DFT results

Experiment gives La (α, hexagonal, P63/mmc) a work function of 3.5 eV. hcp La(0001) surface (P6$_{3}$/mmc, no. 194) (t$_{film}$ = 9.1 Å) was studied in WC, where its work function φ equals 3.19 eV. The (100) surface of LaNi2Si2 (I4/mmm) (4.1 Å film) was studied in PBE, where its work function φ equals 3.75 eV. The (110) facet of tetrataenite (NiFe) (t$_{film}$ = 3.5 Å) was studied in RPBE, where its work function φ equals 4.45 eV. Within r2SCAN, CsCl-type ZrOs(110) surface (t$_{film}$ = 13.9 Å) is found to have a work function φ of 4.32 eV.